Q: What does LDA give for Mg,W-codoped polar orthorhombic HfO₂ (Pca2₁) with 6.25% Mg and 6.25% W on the cation sites (stress-free, one quasi-random Hf28Mg2W2O64 cell, single domain, axis 1 the long one and 3 along the polarization as counted from fluorite) (remark: not checked against measurements)?
A: The elastic constant C44 is 90 GPa, the elastic constant C55 is 92 GPa and the elastic constant C66 is 129 GPa.

Task: estimate the LDA result for Sr,Nb-codoped polar orthorhombic HfO₂ (Pca2₁) with 6.25% Sr and 12.5% Nb on the cation sites (stress-free, one quasi-random Hf26Nb4Sr2O64 cell, single domain, axis 1 the long one and 3 along the polarization as counted from fluorite) (remark: not checked against measurements).
Answer: elastic constant C44 84 GPa, elastic constant C55 84 GPa and elastic constant C66 120 GPa